With r2SCAN meta-GGA, we obtain for rhombohedral Ga3O3N in No. 166 an absolute value of eQV_zz/h at the nitrogen nucleus of 1.33 MHz and a highest pure quadrupole resonance frequency of nitrogen of 0.999 MHz.
With r2SCAN meta-GGA, we obtain for monoclinic Ca3Zn2Si4 in No. 12 a wavelength of the reflectance dip of 410 nm and a reflectance at the dip of 40 %.
Calculations on FePd3Au in C2/c with r2SCAN meta-GGA yield a (ρλ)_max (worst transport axis) of 17.1 ×10⁻¹⁶ Ω m² and a transport spin polarisation of 57 %.
With r2SCAN+rVV10, we obtain for monoclinic AuSb3S in No. 11 a ΔE_f of -0.03 eV/atom.
With r2SCAN meta-GGA, we obtain for tetragonal HfIrPtZn in No. 119 a plasma frequency of 5.75 eV, an RMS Fermi velocity of 8.68 ×10⁵ m/s, a ρ·λ of 13.1 ×10⁻¹⁶ Ω m², a plasma frequency along the direction where it is lowest of 3.48 eV, an ω_p,max of 8.66 eV and a resistivity–mean free path product along the best axis of 5.93 ×10⁻¹⁶ Ω m².
With r2SCAN meta-GGA, we obtain for Ti4SnC2S in P-6m2 a mean Bader charge on titanium atoms of 1.57 e, a mean Bader charge on tin atoms of -0.87 e, a mean Bader charge on carbon atoms of -2.06 e and a mean Bader charge on sulfur atoms of -1.30 e.
Calculations on BaCo2Ga9 in P6/mmm with r2SCAN meta-GGA yield a wavelength of the reflectance dip of 420 nm and a reflectance at the dip of 56 %.
Calculations on orthorhombic Li3Cd2Cl7 in No. 36 with r2SCAN meta-GGA yield a mean Bader charge on lithium atoms of 0.92 e, a mean Bader charge on cadmium atoms of 1.24 e and a mean Bader charge on chlorine atoms of -0.75 e.